{"compound": "reaction MoCp(CO)2(NO)* → Mo(cyclo[CCHCHCHCH])(CO)2(NO)* + H* on Mo(110) precovered with 1.7 (Cp) per nm²", "system": "supercell area of 1.75 nm²", "method": "rev-vdW-DF2", "remark": "this method missed its lab check on clean surfaces' barriers; an adsorbed state may be short-lived; it may split as it lands; the barrier may be too high, as the path starts above the reactants' lowest state", "barrier height from the adsorbed reactant to the transition state [eV]": 2.33}
{"compound": "substitutional F on the O site in amorphous In-Ga-O (In:Ga = 1:5)", "system": "E_F = E_C, relative to ½F2 and ½O2, O site bonded in the pristine host to Ga at 1.91, 2.06 and 2.07 Å and In at 2.33 Å", "method": "r²SCAN", "remark": "a learned potential made the glass; not checked against measurements; one site in one model; in a larger cell the conduction band may take its electrons", "formation energy of the defect in the -1 charge state [eV]": 0.90}